- clean Si(100)-p(2×2) with buckled dimers, surface Si atom (bonded to 3 Si, and to C of the adsorbate; 0.4 Å below the adsorbate-free surface's top heavy atom; one of 2 alike) beside the adsorbed product of the step MgCp2 → Mg(C5H5)* + C5H5*, adsorbate coverage of 0.85 per nm²: r2SCAN+rVV10 (remark: the product may have lower forms) shortest bond length Si-Si 2.33 Å, longest bond length Si-Si 2.41 Å, bond length Si-C (to the adsorbate) 2.14 Å
- bare C54-TiSi2(001), surface Si atom (bonded to 2 Si and 4 Ti, and to Si of the adsorbate; 0.1 Å below the adsorbate-free surface's top heavy atom; one of 2 alike) beside reacted SiI4 (split into Si (on Si and Ti) and 4 × I (on Ti)), coverage 0.64 per nm²: r2SCAN+rVV10 (remark: the thin slab distorts; the surface is metastable, as it has a lower form; other products may be lower) shortest bond length Si-Si 2.49 Å, longest bond length Si-Si 2.58 Å, shortest bond length Si-Ti 2.54 Å, longest bond length Si-Ti 2.80 Å, bond length Si-Si (to the adsorbate) 2.29 Å